| compound | symmetry | functional | result |
|---|---|---|---|
| SrSnSe2 | #166 | r2SCAN+rVV10 | hole effective mass in the ab plane 0.42 mₑ; c-axis hole mass mh,c 0.34 mₑ |
| CsSe2IO8 | #12 | DFT-r2SCAN | hole effective mass along b 3.7 mₑ; hole effective mass mh* at 2° from [100] 6.1 mₑ |
| CaNiF5 | #14 | r2SCAN+U | c-axis hole mass mh,c 1.2 mₑ; hole effective mass along b 49 mₑ |
| Eu2GeS4 | P21/m | DFT-r2SCAN | hole effective mass along b 44 mₑ |
| Ba4Mn3ThO12 | #166 | r2SCAN+U | hole effective mass in the ab plane 2.3 mₑ; c-axis hole mass mh,c 5.5 mₑ |
| Li6Ir2O7 | #2 | DFT-r2SCAN | hole mass along an axis tilted 14° from [10−1] 2.6 mₑ; hole mass along an axis tilted 14° from [111] 4.2 mₑ; hole effective mass mh* at 21° from the b* axis 8.9 mₑ |
| Tl2AcScTe4 | P2/m | r2SCAN+rVV10 | hole effective mass mh* at 8° from the (001) normal 0.18 mₑ; hole effective mass mh* at 8° from [100] 0.28 mₑ; hole effective mass along b 0.30 mₑ |
| PbEuZr2O6 | #44 | DFT-r2SCAN | c-axis hole mass mh,c 21 mₑ |
| Ca3Mn2N4 | #52 | DFT-r2SCAN | hole effective mass along b 1.2 mₑ; c-axis hole mass mh,c 1.5 mₑ; mh* along a 2.3 mₑ |
| IrTeI | #11 | r2SCAN+rVV10 | hole effective mass mh* at 4° from the (001) normal 0.51 mₑ; hole effective mass along b 0.92 mₑ; hole effective mass mh* at 4° from [100] 1.7 mₑ |
| 8H perovskite NaBa4Ru3O12 | - | DFT-r2SCAN | hole effective mass in the ab plane 13 mₑ |
| Rb2PbPuBr8 | #10 | r2SCAN+rVV10 | mh* along [101] 1.8 mₑ; hole effective mass along b 4.0 mₑ |
| P11H3 | #8 | r2SCAN+rVV10 | hole effective mass along b 0.29 mₑ; hole mass 9° off the bc-plane normal 1.5 mₑ; mh at 9° to [001] 4.7 mₑ |
| BiNiF5 | #15 | r2SCAN+U | hole mass 7° off the bc-plane normal 1.9 mₑ; mh at 7° to [001] 3.2 mₑ; hole effective mass along b 3.7 mₑ |
| ZnV2O4 | #8 | r2SCAN+U | mh* along a 4.2 mₑ; hole effective mass along b 5.9 mₑ |
| RbSH·H2O | #36 | r2SCAN+rVV10 | mh* along a 2.3 mₑ; c-axis hole mass mh,c 3.2 mₑ; hole effective mass along b 19 mₑ |
| Bi2MnInO6 | #1 | r2SCAN+U | hole effective mass mh* at 6° from the (001) normal 0.88 mₑ; hole effective mass mh* at 7° from [100] 4.0 mₑ; effective mass of holes at 2° to the b-axis 5.1 mₑ |
| neodymium perchlorate (Nd(ClO4)3) | #176 | DFT-r2SCAN | hole effective mass in the ab plane 31 mₑ; c-axis hole mass mh,c 6.6 mₑ |
| SrCa(OH)2Cl2 | #156 | DFT-r2SCAN | hole effective mass in the ab plane 6.9 mₑ; c-axis hole mass mh,c 5.3 mₑ |
| TbTmS4 | #8 | DFT-r2SCAN | hole effective mass mh* at 13° from [100] 0.73 mₑ; hole effective mass along b 1.4 mₑ; hole effective mass mh* at 13° from the (001) normal 2.2 mₑ |
| magnesium cobalt pyrophosphate (MgCoP2O7) | #5 | r2SCAN+U | hole mass 28° off the bc-plane normal 9.2 mₑ; hole effective mass along b 15 mₑ; mh at 28° to [001] 20 mₑ |
| K4P2O6·4H2O | #9 | DFT-r2SCAN | hole effective mass along b 4.5 mₑ; mh* along a 8.5 mₑ |
| Na3TmY2S6 | C2/m | DFT-r2SCAN | mh* along a 0.79 mₑ; hole effective mass along b 0.80 mₑ; mh* (⊥ ab plane) 2.8 mₑ |
| ZrSeS2 | #11 | r2SCAN+rVV10 | hole effective mass along b 0.19 mₑ; hole effective mass mh* at 4° from [100] 1.9 mₑ; hole effective mass mh* at 4° from the (001) normal 5.2 mₑ |